DFT results

## Al2P4SiZn (P-42m)
HSE06 with spin-orbit coupling results
HSE06 direct–fundamental gap difference including SOC: 0.11 eV
HSE06 band gap reduction due to spin-orbit coupling: 0.01 eV

## AgCdP2Y (P3m1)
HSE06 with spin-orbit coupling results
HSE06 direct–fundamental gap difference including SOC: 0.24 eV
HSE06 band gap reduction due to spin-orbit coupling: 0.02 eV

## K2PtAs2 (Cmcm)
HSE06 with spin-orbit coupling results
HSE06 direct–fundamental gap difference including SOC: 0.00 eV
HSE06 band gap reduction due to spin-orbit coupling: 0.01 eV

## CdSn4Te5 (P3m1)
HSE06 with spin-orbit coupling results
HSE06 direct–fundamental gap difference including SOC: 0.00 eV
HSE06 band gap reduction due to spin-orbit coupling: 0.15 eV

## TlPt2S3 (P-3m1)
HSE06 with spin-orbit coupling results
HSE06 direct–fundamental gap difference including SOC: 0.16 eV
HSE06 band gap reduction due to spin-orbit coupling: 0.08 eV

## HgPdPt3S5 (C2)
HSE06 with spin-orbit coupling results
HSE06 direct–fundamental gap difference including SOC: 0.16 eV
HSE06 band gap reduction due to spin-orbit coupling: 0.15 eV

## Pb2S4Th (I-42d)
HSE06 with spin-orbit coupling results
HSE06 direct–fundamental gap difference including SOC: 0.39 eV
HSE06 band gap reduction due to spin-orbit coupling: 0.63 eV